compound; space group; system; observed; functional; remark; conduction band minimum below the vacuum level [eV]
SnGeSe4; -; sheet; -; r²SCAN; -; 5.5
Cr4O4Br3Cl; -; sheet; -; PBE+U; doubtful; 4.7
cadmoselite (CdSe); -; (10-10) face, 14.9 Å thick; CdSe (hexagonal, P63mc): electron affinity = 4.95 eV; GGA-PBEsol; -; 4.7
GaP; -; (110) face, 3.9 Å thick; electron affinity = 3.45 eV (single crystal, (110) face, cleaved surface, approximate preliminary value, photoemission); PBEsol+SOC; -; 3.8
Sn3PbO4; -; sheet; -; PBE+D3(BJ); doubtful; 2.5
Ga2NAs; -; (11-20) film, about 7 Å thick (on the ordered crystal's own axes), with Sb for the outermost As; -; GGA-PBEsol; -; 4.2
Al5P4As; R3m; (11-20) surface, 3.9 Å film; -; LDA; -; 4.0
PbSnSeTe; R3m; (11-20) face, 4.5 Å thick; -; GGA-PBEsol; -; 3.6
MoWSe4; -; Cr substituting for W in a sheet, 12.5% Cr; -; GGA-PBEsol; doubtful; 3.9
GeSi2N4; P2_1/m; (010) face, 4.4 Å thick; -; GGA-PBE; -; 5.2
BaCl2; P-62m; (10-10) surface, 13.8 Å film; -; GGA-PBEsol; -; 2.2
GeSSe; -; sheet, with -1% equibiaxial strain applied in the sheet plane; -; r²SCAN; doubtful; 5.7